- interstitial silicon near the interface of SiO2 on Si3N4, in a-SiO2, 0.5 Å from interface 1, nearest neighbours 1 N + 3 O (q = +2) and 1 O + 1 Si (q = -1): hybrid DFT (HSE06) (remark: one site in one model; shallow levels aren't counted; includes a wider rearrangement of the stack; probably a metastable form; the defect moves or rebonds away from this site) stable charge state at the VBM of amorphous Si3N4 2 e